At the r²SCAN level, Sc4AgGa2Al (R-3m, #166) shows an ε_2^inter(3 eV) of 14 and an ε_2^inter(5 eV) of 7.6. According to r²SCAN, YNi3Si2 (P63/mmc) has an ε_2^inter(3 eV) of 8.6 and an ε_2^inter(5 eV) of 7.5. At the r²SCAN level, Y6ZnSi2 (Immm) shows an ε_2^inter(3 eV) of 11 and an ε_2^inter(5 eV) of 6.7. According to r²SCAN, Mg2Zn17 (R-3m, #166) has an ε_2^inter(3 eV) of 11 and an ε_2^inter(5 eV) of 2.0. At the r²SCAN level, Sc2Pt7Al12 (P-6, #174) shows an ε_2^inter(0.5 eV) of 92, an ε_2^inter(0.75 eV) of 74, an ε_2^inter(1 eV) of 55, an ε_2^inter(1.25 eV) of 33, an ε_2^inter(1.5 eV) of 28 and an ε_2^inter(2 eV) of 17. At the r²SCAN level, DyAuGe (P6_3mc, #186) shows an ε_2^inter(3 eV) of 12 and an ε_2^inter(5 eV) of 9.4. At the r²SCAN level, Sc2AgIn5 (Pbam) shows an ε_2^inter(0.5 eV) of 54, an ε_2^inter(0.75 eV) of 36, an ε_2^inter(1 eV) of 36, an ε_2^inter(1.25 eV) of 40, an ε_2^inter(1.5 eV) of 42 and an ε_2^inter(2 eV) of 29. At the r²SCAN level, Fe2NbGa (P4/mmm) shows an ε_2^inter(3 eV) of 20 and an ε_2^inter(5 eV) of 10. According to r2SCAN+rVV10, La8GeSe7 (Fm-3m) has an ε_2^inter(0.5 eV) of 10, an ε_2^inter(0.75 eV) of 2.8, an ε_2^inter(1 eV) of 2.0, an ε_2^inter(1.25 eV) of 1.5, an ε_2^inter(1.5 eV) of 2.0 and an ε_2^inter(2 eV) of 4.5. According to r²SCAN, Sr3Pt4Ge2 (C2/m, #12) has an ε_2^inter(3 eV) of 9.1 and an ε_2^inter(5 eV) of 5.9. According to r²SCAN, BaZn11 (I4_1/amd, #141) has an ε_2^inter(0.5 eV) of 57, an ε_2^inter(0.75 eV) of 59, an ε_2^inter(1 eV) of 60, an ε_2^inter(1.25 eV) of 57, an ε_2^inter(1.5 eV) of 59 and an ε_2^inter(2 eV) of 41. At the r²SCAN level, ScZrCoRh (F-43m) shows an ε_2^inter(3 eV) of 15 and an ε_2^inter(5 eV) of 13. At the r²SCAN level, Sr2Zn3Si (Fmmm, #69) shows an ε_2^inter(3 eV) of 5.4 and an ε_2^inter(5 eV) of 4.9. According to r²SCAN, La2Rh4AuSn3 (P-4m2) has an ε_2^inter(0.5 eV) of 76, an ε_2^inter(0.75 eV) of 45, an ε_2^inter(1 eV) of 36, an ε_2^inter(1.25 eV) of 27, an ε_2^inter(1.5 eV) of 20 and an ε_2^inter(2 eV) of 17. At the r²SCAN level, Pd4Pt4Al (I4/mmm, #139) shows an ε_2^inter(0.5 eV) of 106, an ε_2^inter(0.75 eV) of 61, an ε_2^inter(1 eV) of 43, an ε_2^inter(1.25 eV) of 31, an ε_2^inter(1.5 eV) of 27 and an ε_2^inter(2 eV) of 20. At the r²SCAN level, IrZn (P-6m2) shows an ε_2^inter(3 eV) of 12 and an ε_2^inter(5 eV) of 5.7.